1. reaction Pt(Cp)* + H* → Pt* + CpH* on Si-terminated PtSi(011) (axes b < a < c): r²SCAN+rVV10//rev-vdW-DF2 (remark: the same calculation in rev-vdW-DF2 missed its lab check; only an estimate, as no saddle converged) reaction barrier referenced to the separately adsorbed reactants 1.81 eV
2. amorphous 2:2:1 indium-gallium-zinc oxide, O atom (bonded to 1 In and 2 Ga; 3.58 Å from the defect) at interstitial H (charge -1; as a hydroxyl; nearest metals Zn at 2.5 Å, Ga at 2.5 Å, In at 2.7 Å, Ga at 2.8 Å and Ga at 2.8 Å): HSE06 on r²SCAN geometries (remark: such values missed their lab check; a learned potential made the glass; metals trap two of the electrons, and in HSE06 such forms are almost never as stable as charge +1) ¹⁷O NMR quadrupolar coupling parameter C_Q 4.95 MHz
3. the aqueous oxidation of the Si-Ge bond of Si(GeH3)(OH)2-GeH3 (a cluster model of SiGe) by H2O2 with H3O⁺, 3 further explicit waters, etchant at 1 mol/L, its parts already together, multistep oxidation: LC-ωPBE-D3(BJ)/SMD//B3LYP-D4 (remark: this method missed its lab check) free energy of the pre-reaction complex with respect to the isolated reactants at 25 °C 4.6 kJ/mol, first transition-state Gibbs energy referenced to infinitely separated reactants (silicon–oxygen bond formation and 2 hydrogen transfers, 25 °C) 53.1 kJ/mol, relative Gibbs energy of the intermediate adduct (25 °C, separated reactants taken as zero) 49.2 kJ/mol, Gibbs free energy change from the free reactants to the second transition state (Ge–O bond forms as the Si–Ge and O–O bonds break and hydrogen is transferred) at 25 °C 94.3 kJ/mol, ΔG of the product complex vs. separated reactants (25 °C) -463.6 kJ/mol
4. rhombohedral (R3m) InGaZnO4 in which 6.25% of the Zn is replaced by Sb ([Sb] = 7.7×10²⁰ cm⁻³), crystal with Ga and Zn in separate layers, periodic array of neutral dopants, at the undoped r2SCAN lattice, site symmetry m, no spin-orbit coupling: LAK on r²SCAN geometries (remark: not checked against measurements) electron–dopant scattering potential (rms matrix element × cell volume) for states 0.60 Å⁻¹ apart and 1.09 eV from the band edge 160 eV Å³
5. the reaction Si2Cl6* → SiCl2SiCl3* + Cl* on Si-terminated TaSi2(10-12): RPBE//rev-vdW-DF2 (remark: not checked against measurements) reaction energy for separately adsorbed reactants and products -0.65 eV
6. ordered Sc0.125Al0.875N (#8), S at the N position, an ordered alloy, on the 2a site with 4 Al neighbours at a mean 1.94 Å: r²SCAN with HSE06 band edges (remark: a further charge may be stable; this method missed its lab check) most positive thermodynamically stable charge state 1 e, minimum stable charge q_min 0.00 e
7. hydroxylated monoclinic ZrO2(001), with 7.5 bridging OH per nm², etch step *Zr + *OH + HBr(g) → *Zr-Br + H2O(g) (HBr turning OH into H2O), 1.07 nm² cell: rev-vdW-DF2//r²SCAN+rVV10 (remark: not checked against measurements) pre-reaction adsorption energy (negative = favorable) -0.37 eV, relative energy of the separated products (separated reactants = 0) 0.13 eV, ΔE_rxn (separated reactants → separated products, best site found) 0.05 eV, E(adsorbed products) − E(separated reactants) -0.97 eV, desorption energy of the gas-phase product 1.10 eV
8. isolated neutral S–Bi diatomic system, lowest electronic state found, classical scattering by the repulsive part of the potential, by centre-of-mass energy: scalar-relativistic MP2 (remark: not checked against measurements) momentum-transfer cross section at 100 eV 4.66 Å², momentum-transfer cross section at 300 eV 2.83 Å², momentum-transfer cross section at 1000 eV 1.51 Å²
9. CdS (P63mc), Mn on Cd's site at the I2 stacking fault on (0001), charge 0: DFT (r2SCAN) Bader charge of Mn at the site nearest the fault plane 1.24 e, d_NN(Mn), site closest to fault plane 2.435 Å, Bader charge of Mn far from the fault 1.24 e, nearest-neighbor distance of Mn far from the fault 2.435 Å, relaxation volume far from the fault -7.6 Å^3
10. chlorine-covered silicon (001) 2×1 surface, neutral S atom on Si's site, 2.36 nm² cell: r²SCAN+rVV10 (remark: this method missed its lab check; the dopant has lost some of that site's bonds) E_seg, 9th → 2nd layer (negative if favorable) -0.31 eV
11. Si-terminated C54-TiSi2(111) surface with one Si atom at 4.4 Å depth replaced by Ti, axes a < b < c: RPBE on rescaled rev-vdW-DF2 geometries (remark: the same calculation in rev-vdW-DF2 missed its lab check on pure metals; the clean surface is partly reconstructed) substitutional formation energy E_form (Ti supplied by solid titanium, Si removed to solid silicon) 0.78 eV
12. W (#229), platinum on the tungsten sublattice at the γ_us configuration for (110) slip by 1/2[1-11]: DFT (r2SCAN) (remark: not checked against measurements; the reference site may not be converged) ΔE_seg (site adjacent to the fault plane, nearest position, negative = segregation favored) -1.291 eV, change in fault energy per 1% of sites, estimated for a dilute random solid solution -73.7 mJ/m²
13. isolated neutral Zn–Ta diatomic system, lowest electronic state found, head-on collision, by centre-of-mass energy: scalar-relativistic r²SCAN (remark: not checked against measurements; lacks spin-orbit coupling, which matters here) r_min at 1 eV 2.070 Å, r_min at 3 eV 1.896 Å, r_min at 10 eV 1.630 Å, r_min at 30 eV 1.368 Å, r_min at 100 eV 1.097 Å
14. gaseous WCp(CO)⁻, singlet, anion of: carbonyl(cyclopentadienyl)tungsten: ωB97M-V//ωB97X-D3(BJ) (remark: a ground state's spin is unsure; spin-contaminated; the ion may have a lower form) singlet–triplet electronic energy gap (E_T − E_S) 0.08 eV, electronic spin-state splitting (quintet minus singlet) -0.07 eV
15. H atom elimination from SiH2Br upon gas-phase electron capture to leave the SiHBr⁻ anion: r²SCAN-D4//ωB97X-D3(BJ) (remark: not checked against measurements) thermodynamic threshold (T = 0 K) 1.23 eV
16. aqueous cleavage of the Si-N bond of Si(OSi(OH)3)(OH)2-NHSiH3 (a cluster model of nitride with silica on it) by F⁻, 3 further explicit waters, etchant at 1 mol/L, associative path: r²SCAN-D4/SMD//B3LYP-D4 (remark: this method missed its lab check; ωB97M-V's Si-N barriers are far below those from measured etch rates) overall free-energy barrier ΔG‡ (25 °C, largest climb from the reactants or any earlier minimum) 45.3 kJ/mol, log10 of the Eyring rate constant per bond (s⁻¹) at 25 °C and 1 M etchant 4.9
17. the reaction Ti(N(CH3)2)2Cl* + Al(CH3)2Cl2* → Ti(N(CH3)2)2(CH3)Cl* + Al(CH3)Cl2* on Al-terminated γ-TiAl(110): rev-vdW-DF2 (remark: this method missed its lab check; the program warned about an electronic state; close to its periodic image, so may depend on the cell's size; only an estimate, as no saddle converged) reaction barrier referenced to the separately adsorbed reactants 1.11 eV
18. gas-phase reaction Cu(P(CH3)3)(acac) → Cu(P(CH3)3) + acac, acac: acetylacetonate: a collision-limit estimate on CCSD(T)//PBE0-D3(BJ) with Lindemann falloff (remark: not checked against measurements) log10(k_max / s⁻¹) at 300 °C in 100 Pa N2, with k_max an upper bound on the rate constant -20.2
19. gaseous niobium pentachloride (NbCl5), Cl atom (bonded to Nb; Cl-Nb 2.27 Å; one of 3 alike), isolated molecule: r²SCAN on r²SCAN+rVV10 geometries ground-state q_Bader(Cl) -0.46 e, Bader charge of Cl with the core hole (hole charge included) 0.13 e
20. amorphous SiO2 with 4.1 OH per nm², reaction O-H* + Ru(EtCp)(dmpd) → O-Ru(EtCp)* + Hdmpd (Ru(EtCp)(dmpd) = (2,4-dimethylpentadienyl)(ethylcyclopentadienyl)ruthenium) at a full inhibitor layer of acetic acid (bound by AcOH + OH* → C2H3O2* + H2O; 3.4 per nm²), 1.45 nm² cell: optB88-vdW//r²SCAN+rVV10 (remark: not checked against measurements; crowded by its periodic images; from a constrained structure, not a true saddle; one patch of a glass that a learned potential made; the slab has a lower form) barrier height measured from the adsorbed state 1.72 eV
21. *CHCHCHCC → *CCHCHCC + *H over Ru(10-11): harmonic transition-state theory on r²SCAN+rVV10//rev-vdW-DF2 (remark: the same calculation in rev-vdW-DF2 missed its lab check on barriers) log10(k_1/s⁻¹), forward step, T = 200 °C 10.6, log10(k_1/s⁻¹), forward step, T = 300 °C 11.1, log10(k_1/s⁻¹), forward step, T = 400 °C 11.5, log10 of the reverse reaction rate per site in s⁻¹ at unit coverages and 300 °C 6.9
22. amorphous indium-zinc oxide (5:1 In:Zn), H atom (neighbours In at 1.87 Å (which has 4 O), In at 2.02 Å (6 O), In at 2.16 Å (5 O); nearest O at 2.28 and 2.29 Å) at interstitial H (charge -1; as H on metal; nearest metals In at 1.9 Å, In at 2.0 Å, In at 2.2 Å, In at 3.2 Å and Zn at 3.3 Å): DFT (r2SCAN) (remark: such values missed their lab check, which had only other elements; a learned potential made the glass; usually not the lowest form at this charge) ²H quadrupole coupling C_Q (eQV_zz/h) 0.047 MHz, asymmetry parameter η of the electric field gradient tensor 0.75
23. 3C-CSi, Ir at the Si position, charge +1: PBEsol (partly with r²SCAN force constants) + T-matrix (remark: not checked against measurements; the defect's scattering is probably a little low; a weak resonance can come from the cell's size; from a small supercell, whose images affect the defect strongly) resonance frequency for phonon scattering 3.3 THz
24. clean GaN(10-10) surface, ordered monolayer of the thiol C12H26S (R-SH → RS* + H*, R = dodecyl, H* on a surface anion), 4.06 molecules per nm², 2 per cell: optB88-vdW on rev-vdW-DF2 geometries (remark: not checked against measurements) ΔE_rxn per molecule (vs uncoated surface + gas, negative if favourable) -4.14 eV
25. the gas-phase dissociative electron attachment e⁻ + Sb(SiMe3) → Sb + SiMe3⁻: CCSD(T)//ωB97X-D3(BJ) (remark: not checked against measurements) thermodynamic threshold (T = 0 K) 1.29 eV
26. enol of 2,4-pentanedione on the clean copper (111) surface, coverage 1.14 per nm², intact: RPA@PBEsol//r²SCAN+rVV10 (remark: this method missed its lab check) energy of adsorption, negative when adsorption is favorable -0.43 eV
27. amorphous 2:3:1 indium-gallium-zinc oxide, O atom (bonded to 2 In and 1 Ga at 1.86 to 2.20 Å), defect-free, quenched sample 1: r²SCAN with semicore states (remark: such values missed their lab check; a learned potential made the glass; the sign means little, as η is near 1) ¹⁷O NMR quadrupolar coupling parameter C_Q 4.36 MHz
28. isolated neutral K–Ca diatomic system, lowest electronic state found, spin-unrestricted: scalar-relativistic r²SCAN net unpaired electron count at an internuclear distance of 1.2 Å 1, net unpaired electron count at an internuclear distance of 1.3 Å 1, net unpaired electron count at an internuclear distance of 1.4 Å 1, net unpaired electron count at an internuclear distance of 1.5 Å 1, net unpaired electron count at an internuclear distance of 1.6 Å 1, net unpaired electron count at an internuclear distance of 1.8 Å 1
29. amorphous 1:1:2 indium-gallium-zinc oxide, O atom (bonded to 2 In, 1 Ga and 1 Zn at 1.85 to 2.30 Å), defect-free, quenched sample 2: LAK on r²SCAN geometries (remark: such values missed their lab check; a learned potential made the glass) ¹⁷O NMR quadrupolar coupling parameter C_Q -2.37 MHz
30. θ-Al2O3 (#12), oxygen–aluminum divacancy, charge +2, spin 3/2, on the Al site with 4 O at a mean 1.77 Å and the O site with 3 Al at a mean 1.83 Å, about Cs symmetry, nucleus: O with 3 Al at 1.80 to 1.94 Å, 2.98 Å from the atom with the most spin, mean of 2 alike: hybrid DFT (HSE06) (remark: the ground state is unsure) smallest-magnitude principal value of the ¹⁷O hyperfine tensor 13.1 MHz, intermediate-magnitude principal value of the ¹⁷O hyperfine tensor 13.6 MHz, ¹⁷O A-tensor eigenvalue of largest magnitude -68.8 MHz, core-polarization contribution to the ¹⁷O isotropic hyperfine coupling constant 23.2 MHz
31. Si(OH)3-NH2 + H3O⁺ acid hydrolysis reaction in water (Si–N cleavage, silicon nitride cluster model), 1 further explicit water, etchant at 1 mol/L, associative path: PBE0-D3(BJ)/SMD//B3LYP-D4 (remark: this method missed its lab check; with so few waters the separated reactants lie too high, so the etchant seems too reactive; ωB97M-V's Si-N barriers are far below those from measured etch rates) overall free-energy barrier ΔG‡ (25 °C, largest climb from the reactants or any earlier minimum) 41.2 kJ/mol, log10 of the Eyring rate constant per bond (s⁻¹) at 25 °C and 1 M etchant 5.6
32. sinoite (N2OSi2), O vacancy next to C at the N position, charge +2, spin 1/2, about C1 symmetry: DD-PBE0 on HSE06 geometries net unpaired spin on all carbon atoms combined 0.81 electrons, net unpaired spin on all nitrogen atoms combined 0.08 electrons, net unpaired spin on all oxygen atoms combined 0.06 electrons, net unpaired spin on all silicon atoms combined 0.05 electrons